First-principles data

[rev-vdW-DF2] α-cristobalite SiO2(101) with 4.9 single silanols per nm², band of the antisymmetric Mo-Cl stretch of Cl bonded to Mo (one mode per cell) at the reacting site before the step O-MoCl4* + H2O → O-MoCl3(OH)* + HCl (earlier: MoCl5 binds at O-H and loses Cl as HCl), 1.6 nm² cell (remark: such values missed their lab check in r2SCAN+rVV10; less sure, as it couples to atoms that were held): harmonic wavenumber = 421 cm-1
[RPBE at r2SCAN's lattice] diamond cubic Si (space group Fd-3m), selenium at a substitutional site adjacent to an oxygen interstitial, charge +2, Cs symmetry, local vibrational mode: the highest of 2, an asymmetric Si-O-Si stretch: harmonic wavenumber (64-site cell, one k-point) = 1086 cm-1
[PBEsol] β-Si3N4(0001) surface terminated with 6.0 NH2 and 6.0 NH per nm², band of the antisymmetric N-H stretch of hydrogen-bonded NH2 bonded to Si (one mode per cell) at the reacting site after the step Mo(CO)6 → Mo(CO)5* + CO, cell covering 1.5 square nanometres (remark: such values missed their lab check in r2SCAN+rVV10; the product may have lower forms): harmonic wavenumber = 3495 cm-1
[HSE06 at r2SCAN's lattice] m-HfO2, hydrogen interstitial adjacent to a nitrogen interstitial, charge 0, C1 symmetry, local vibrational mode: the 2nd highest of 4, a bend or wag of H across its bond to N: harmonic wavenumber = 1483 cm-1